Simulation summary

## Al2O3/In0.5Ga0.5As(110) interface with a nearby oxygen vacancy, 2.5 Å into the amorphous Al2O3 from interface 2, the lower (110) face of In0.5Ga0.5As against Al2O3, at a site bonded to 3 Al
hybrid DFT (HSE06) results
remark: one site in one model; one charge is only metastable; not converged with the cell's size; this method missed its lab check; includes rebonding
vertical level above valence band of In0.5Ga0.5As (charge +1 to 0): 1.31 eV
relaxation energy after the vertical transition (charge +1 to 0): 1.97 eV
mass-weighted displacement ΔQ between the charge states (+1/0): 7.5 amu^½ Å